Computed values

At the DFT (LDA) level, a neutral Ti vacancy (next to 2 C and 4 N) in Ti3CN2 [P21/m] (24-atom cell) shows an average outward displacement of the defect's nearest neighbors of 0.064 Å and a maximum host-atom displacement Δr_max of 0.084 Å.